Simulation summary

When an Al_i center in zinc-blende ZnS is calculated with r2SCAN with HSE06 band edges (remark: a lower state may be missing; the guest may have taken a host atom's site; the host's gap may be too narrow), the transition level above valence band (+1/-1) is 3.19 eV and the transition level below conduction band (+1/-1) is 0.19 eV.
We ran r2SCAN+rVV10//rev-vdW-DF2 on the reaction cyclo[CCCH2CH2CHCHCH2CH2]* → cyclo[CCCH2CH2CCHCH2CH2]* + H* on Ir(100) (remark: the same calculation in rev-vdW-DF2 missed its lab check) and found that its activation barrier from the adsorbed reactant is 0.16 eV.
We ran r2SCAN molecular dynamics on the recoil ejection of AlF from the surface of initially clean Al(110) surface with F at a coverage of 6.7 × 10¹⁴ cm⁻² (kick along the outward normal to the group AlF as a whole, which has 4 Al-F bonds to the surface and whose Al lies 1.64 Å below the highest atom, 0.90 nm² cell at 0 K, one trajectory after a recoil of 8.25 eV) and found that its rise of the AlF (at 9.04 fs) is 0.52 Å, its rise of the AlF (at 21.25 fs) is 1.07 Å, its rise of the AlF (at 37.35 fs) is 1.53 Å, its rise of the AlF (at 63.5 fs) is 2.02 Å and its rise of the AlF (at 92.76 fs) is 2.53 Å.
We ran ωB97M-V/SMD//B3LYP-D4 with no outer waters on the neutral complex [Ti(C6H13NO3)(OH)2] in water (distorted octahedral, singlet, ligand bound by 2 alcohol O, 1 alcohol OH and 1 amine N, protonated at coordinated alcohol O; ligand, in any protonation state: triethanolamine) and found that its HOMO energy is -9.681 eV, its LUMO energy (may be a diffuse state) is 0.747 eV, its continuum solvation energy is -120.8 kJ/mol and its dipole moment is 13.34 D.
When a Ga atom (bonded to 4 O; to 5 O without the defect; 2.41 Å from the defect) at an O vacancy (charge 0; the missing O was bonded to 1 In and 3 Ga; nearest metals Ga at 1.5 Å, Ga at 2.0 Å, Ga at 2.4 Å, In at 2.5 Å and Ga at 3.2 Å) in amorphous mixed oxide of indium, gallium and zinc in the atomic proportions 1:4:1 is calculated with DFT-r2SCAN (remark: not checked against measurements; a learned potential made the glass; with the core hole its sign may differ), the initial-state Ga 1s binding-energy shift (relative to its element's mean in the defect-free film) is 0.10 eV and the initial-state Ga 1s binding-energy shift (relative to the same atom without the defect) is 0.22 eV.
We ran rev-vdW-DF2 on the reaction CH2C(C)CH2* → CH2C(C)CH* + H* on Al-terminated RuAl(100) precovered with 1.9 tmm per nm² (1.07 nm² cell, tmm: trimethylenemethane) (remark: this method missed its lab check on clean surfaces' barriers) and found that its reverse activation barrier from the separately adsorbed products is 0.50 eV.
We ran r2SCAN with half a core hole on an O atom (neighbours Ga at 1.81 Å (which has 4 O), Ga at 1.92 Å (5 O), In at 2.12 Å (6 O)) in amorphous mixed oxide of indium, gallium and zinc in the atomic proportions 2:3:1 (defect-free, quenched sample 1, 1 eV broadening, energy scale calibrated to ZnO's measured peak) (remark: such values missed their lab check; a learned potential made the glass) and found that its onset of the O K-edge absorption (where the cross-section reaches 0.25 Mb) is 532.56 eV, its centroid of the O K-edge absorption (over 528 to 548 eV) is 539.17 eV, its peak energy of the O K-edge absorption (1st of 2 peaks) is 538.2 eV and its peak energy of the O K-edge absorption (2nd of 2 peaks) is 544.0 eV.
We ran binary-encounter-Bethe (BEB) theory on Hartree-Fock orbitals with an ωB97M-V threshold on gaseous BCl2(NCO) (name: dichloro(isocyanato)borane) (remark: this method missed its lab check) and found that its peak total electron-impact ionization cross section is 11.1 Å².
We ran PBE0-D3(BJ)/SMD//B3LYP-D4 on the Si(NH2)2(OH)-NHSiH3 + H3PO4 reaction in water (Si–N bond breaking, silicon nitride cluster model) (1 further explicit water, etchant at 1 mol/L, associative path) (remark: this method missed its lab check; the vibrations don't confirm a saddle) and found that its Gibbs energy of the first transition state relative to the separated reactants (Si-O forms and H transfer, 25 °C) is -3.0 kJ/mol.
When the exchange reaction SiHCl2CH3(g) + Al(CH3)3(g) → SiHCl(CH3)2(g) + Al(CH3)2Cl(g) is calculated with PW6B95-D3(BJ)//ωB97X-D3(BJ) (remark: not checked against measurements), the activation enthalpy at 298 K (from separated reactants, singlet path) is 58.1 kJ/mol.
When H3PO4-induced splitting of Sn(OH)-OSnOH (SnO model cluster) at its Sn–O bond under aqueous conditions (3 further explicit waters, etchant at 1 mol/L, a path on which the metal first binds the new group) is calculated with ωB97M-V/SMD//B3LYP-D4 (remark: this method missed its lab check; no saddle was found, so a constrained structure stands in for it; includes the metal's uptake of water; the metal may hold too few waters; forms with a further bridge, which can be much lower, were left out), the Gibbs energy of the second transition state relative to the separated reactants (Sn-O breaks, 25 °C) is -94.7 kJ/mol.
When the exchange reaction HfH(CH3O)3(g) + AlH3(g) → HfH2(CH3O)2(g) + AlH2(CH3O)(g) is calculated with r2SCAN-D4//ωB97X-D3(BJ) (remark: not checked against measurements; the saddle lies below the separated products), the activation enthalpy at 298 K (from separated reactants, singlet path) is -59.3 kJ/mol.
When a Ni_Ge center in rutile GeO2 (charge -1, spin 1/2, about D2h symmetry, nucleus: Ge with 6 O at 1.85 to 1.92 Å, 2.84 Å from the atom with the most spin, mean of 2 alike) is calculated with DFT-HSE06 (remark: the isotropic part lacks core polarization), the principal ⁷³Ge hyperfine value (smallest in size) is -0.29 MHz, the principal ⁷³Ge hyperfine value (middle in size) is -0.37 MHz and the principal ⁷³Ge hyperfine value (largest in size) is -0.72 MHz.
When an adatom of F on free-standing puckered monolayer SnSe is calculated with dielectric-dependent range-separated hybrid r2SCAN (remark: one charge is never the lowest in HSE06 (negative U); such values missed their lab check), the transition level above valence band (+1/0) is 0.83 eV, the transition level below conduction band (+1/0) is 1.36 eV, the transition level relative to the vacuum level (+1/0) is -4.25 eV, the transition level above valence band (0/-1) is 0.67 eV, the transition level below conduction band (0/-1) is 1.52 eV and the transition level relative to the vacuum level (0/-1) is -4.41 eV.
We ran DFT-r2SCAN on an In atom (neighbours O at 2.11, 2.11, 2.13, 2.17, 2.27 and 2.37 Å; nearest metal In at 3.16 Å; 4.71 Å from the defect) at an O vacancy holding one H (charge 0; as H on metal; the missing O was bonded to 2 In and 1 Ga; nearest metals Ga at 2.0 Å, In at 2.0 Å, In at 2.1 Å, In at 3.7 Å and Ga at 3.7 Å) in amorphous indium-gallium oxide (1:1 In:Ga) (remark: not checked against measurements; a learned potential made the glass; it may ionize in a larger cell; this method's Ga and In couplings were 30 to 70% too small in two measured radicals; the isotropic part lacks core polarization; this form is never the stable one in HSE06) and found that its isotropic ¹¹⁵In hyperfine coupling is 178 MHz, its principal ¹¹⁵In hyperfine value (smallest in size) is 176 MHz, its principal ¹¹⁵In hyperfine value (middle in size) is 176 MHz and its principal ¹¹⁵In hyperfine value (largest in size) is 182 MHz.
We ran ωB97M-V//ωB97X-D3(BJ) (ωB97X-V for some structures) on the gas-phase reaction of Ni(acac)2 with HI to form Ni(acac)I and enol acetylacetone (Hacac: acetylacetone (enol), acac: acetylacetonate) and found that its Eckart tunneling factor at the highest transition state (100 °C) is 1, its Eckart tunneling factor at the highest transition state (200 °C) is 1, its Eckart tunneling factor at the highest transition state (300 °C) is 1 and its Eckart tunneling factor at the highest transition state (400 °C) is 1.
When a Sb_Zn center in GaInZnO4 (R3m) (ordered model, charge +2, 1 unpaired electron, no free-carrier scattering, 1e20 defects/cm³, averaged over directions) is calculated with HSE06 (partly with r2SCAN force constants) + T-matrix and Boltzmann transport (remark: the same calculation in r2SCAN missed its lab check on dopants that give free carriers; the defect's scattering is probably a little low; leaves out scattering by the defect's spin or reorientation; the real, disordered material conducts heat much less well), the lattice thermal conductivity at 300 K (with only the defect's force-constant change) is 13.1 W/(m K).
When orthorhombic antipolar Hf0.5Zr0.5O2 (space group No. 61, Pbca) containing magnesium on 6.25% and tungsten on 6.25% of its cation sites (stress-free, one quasi-random Hf14Zr14Mg2W2O64 cell) is calculated with r2SCAN+rVV10 (remark: not checked against measurements), the energy relative to the polar Pca21 phase is -10.6 meV per formula unit.
When the Se_As–H_i center in zinc-blende GaAs (F-43m) (charge +1, spin 1/2, about C3v symmetry, nucleus: As with 4 Ga at 2.44 to 2.45 Å, 8.56 Å from the atom with the most spin, mean of 3 alike) is calculated with PBEsol on HSE06 geometries (remark: this charge is never the stable one; the isotropic part lacks core polarization; in a test radical the isotropic part was over 25% off the all-electron value), the isotropic ⁷⁵As hyperfine coupling a is 24.3 MHz and the axial ⁷⁵As hyperfine coupling b (A∥ = a + 2b) is 4.64 MHz.
When an N atom (in C9H17N2Zr; bonded to 2 C and Zr, and to Zn of the surface; one of 2 alike) of the adsorbed product of the step ZrCp(NMe2)3 → Zr(C5H5)(NMe2)2* + NMe2* on bare wurtzite ZnO(10-10) surface (coverage 0.75 per nm²) is calculated with PBEsol ΔSCF on r2SCAN+rVV10 geometries (remark: not checked against measurements; the product may have lower forms), the core-level N 1s binding-energy shift (relative to N bonded to 2 C and Zr in gaseous ZrCp(NMe2)3, a mean over 3 such atoms) is 0.78 eV.
We ran DFT-HSE06 on S_Si associated with H near the interface between SiO2 and Si(001), model 3 (3.7 Å into the Si from interface 1) (remark: one site in one model) and found that its net spin moment (charge state -1) is 0.00 μB.
We ran HSE06 on r2SCAN+rVV10 geometries on the 180° domain wall on (010) in polar orthorhombic (Pca21) HfO2 (with the tetragonal pattern reversed and the polar layers in register, which is locally Pbca, strained across the polar axis by 0% along a and -1.5% along b) (remark: not checked against measurements) and found that its wall energy is -38.1 mJ/m².
We ran HSE06 ΔSCF on r2SCAN+rVV10 geometries on a C atom (in C4H10InO3; bonded to 2 H, O and C) of the adsorbed product of the step O-InEt2* + O3 → O-InEt(OOOEt)* (earlier: InEt3 binds at O-H and loses Et as C2H6) on (101) face of alpha-cristobalite SiO2 carrying 4.9 hydroxyls per square nanometre as single silanols (coverage 0.61 per nm²) (remark: not checked against measurements; the product may have lower forms) and found that its core-level C 1s binding-energy shift (relative to C bonded to 3 H and C in gaseous InEt3) is 1.71 eV.
We ran DFT-HSE06 on a Pb_Mo center in 2H-MoTe2 and found that its zero phonon line (hole capture at charge -1) is 0.63 eV, its relaxation energy (hole capture at charge -1) is 0.03 eV, its emission peak if radiative (hole capture at charge -1) is 0.60 eV and its emission width at 300 K (hole capture at charge -1) is 0.09 eV.